Computed values

P-3m1 Hf2N2S(0001) on R3m MoS2(0001) by r2SCAN+rVV10 with HSE06 band edges → valence offset (film less substrate) -0.21 eV, conduction offset (film less substrate) 0.13 eV